Simulation summary

formula & space group & system & functional & remark & result \\
\hline
Si (elemental silicon) & - & complex of a substitutional gallium atom and a substitutional sulfur atom (Ga_Si–S_Si), charge +1, atom: Ga with 3 Si at 2.37 Å and 1 S at 2.64 Å, part of the defect & r²SCAN ΔSCF & such values missed their lab check, which had only other elements; one k-point can split like atoms by about 0.3 eV & Ga 2p core-level binding energy shift relative to substitutional Ga on the Si site in charge state -1 1.40 eV; initial-state Ga 2p binding-energy shift with respect to the Ga_Si defect with charge -1 1.21 eV; final-state screening term in ΔEB(Ga 2p) relative to Ga_Si(q = -1) 0.19 eV \\
Si-doped tetragonal Hf0.5Zr0.5O2 (P42/nmc) with 6.25% of the cation sites substituted & - & in-plane lattice fixed to the polar phase's (111) plane at +3% biaxial strain, most stable orientation of this phase, one Hf15Zr15Si2O64 special quasirandom structure & r²SCAN & the same calculation in r2SCAN+rVV10 missed its lab check; the tetragonal cell is distorted, and is tetragonal only on average & mean static dielectric constant at fixed strain 29.5; static permittivity normal to the film at fixed strain, with its fourfold axis at about 55° to the film's normal 22.8; lowest principal low-frequency permittivity at constant strain, electronic plus ionic 20.5; intermediate principal static dielectric constant at constant strain 26.4; highest principal static relative permittivity at constant strain 41.7 \\
bixbyite indium sesquioxide & Ia-3 & complex of an oxygen-site vacancy and the hydrogen interstitial (V_O–H_i), ground-state configuration in each charge state & HSE & the pair may not be bound; not checked against measurements & minimum dE_f/dε over defect orientations for biaxial tensile strain in the (001) plane, q = +3, EF at the VBM -113 meV/%; maximum dE_f/dε over defect orientations for biaxial tensile strain in the (001) plane, q = +3, EF at the VBM -81 meV/%; strain sensitivity of the defect formation energy under [110] uniaxial tensile stress, signed minimum over orientations (q = +3, Fermi level at VBM) -59 meV/%; max ∂E_form/∂ε for [110] uniaxial stress, tension positive, maximum taken over orientations, charge state q = +3, εF = VBM -13 meV/% \\
amorphous SiO2 & - & one Cl2 molecule, at one cell's bottleneck, in a ring of 9 Si and 9 O atoms, centred 2.13 Å from the nearest atom of the undisturbed glass, closest contact Cl to O 2.70 Å, at the transition state & r²SCAN+rVV10 & a learned potential made the glass & sum of the net Bader charges of the molecule's atoms 0.00 e; bond length of the molecule 1.976 Å; maximum displacement d_max of any glass atom 0.69 Å; distortion energy of the glass matrix 0.99 eV \\
pristine (001) facet of C54-type TiSi2 & - & O atom (bonded to H, and to Ti of the surface) of intact adsorbed OH, at a coverage of 0.64/nm² & RPBE ΔSCF on r²SCAN+rVV10 geometries & not checked against measurements; the thin slab distorts; the surface is metastable, as it has a lower form & O 1s BE shift from O with 2 bonded H neighbors in H2O vapor (WF of the adsorbate-free surface added) -5.32 eV \\
gas-phase reaction Zr(NEtMe)4 + NH3 → Zr(NH2)(NEtMe)3 + HNEtMe & - & - & transition-state theory on ωB97M(2)//PBE0-D3(BJ) & not checked against measurements; the barrier from the reactants' complex may be much higher & log10 of the reaction frequency per molecule (s⁻¹) in 100 Pa of co-reactant at 200 °C -0.4; log10 of the reaction frequency per molecule (s⁻¹) in 100 Pa of co-reactant at 300 °C 0.0; log10 of the reaction frequency per molecule (s⁻¹) in 100 Pa of co-reactant at 400 °C 0.3 \\
dissociation of Al(acac)(CH3)2* into Al(CH3)2* and acac* on Al/Ir-terminated IrAl(110) & - & acac: acetylacetonate & harmonic transition-state theory on rev-vdW-DF2 & this method missed its lab check on barriers; the saddle has no imaginary mode on a rigid slab; the barrier may be far too high, as the path may not begin at the reactant's lowest pose; DFT didn't follow the whole path & log10 of the reverse rate coefficient in s⁻¹ per surface site at 300 °C, for unit coverages of the reacting species 6.6; log10 of the fraction of gas-phase collisions with the surface that lead to reaction at 300 °C -2.4 \\
amorphous-phase InGaZnO4 & - & O atom (of a hydroxyl; neighbours Zn at 1.98 Å (which has 4 O), In at 2.20 Å (6 O), In at 2.46 Å (6 O); H at 0.980 Å; 0.98 Å from the defect) at interstitial H (charge +1; as a hydroxyl; nearest metals Zn at 2.4 Å, In at 2.7 Å, In at 2.9 Å, Zn at 2.9 Å and In at 2.9 Å) & HSE06 ΔSCF on r²SCAN geometries & a learned potential made the glass; includes a lasting rearrangement of the glass; without the cell's charged background, about 0.2 eV higher per unit of positive charge & O 1s core-level binding energy shift relative to the O average in the defect-free film 1.44 eV \\